First-principles data

Q: What does PET-OMat-S (machine-learned potential) give for InB3SbAs3 in P1, #1?
A: The Debye temperature from elastic constants is 395.2 K.

Task: estimate the DFT-r2SCAN result for Ag3Rh3Ni6Al4 in Cm, #8.
Answer: Debye temperature from elastic constants 374.8 K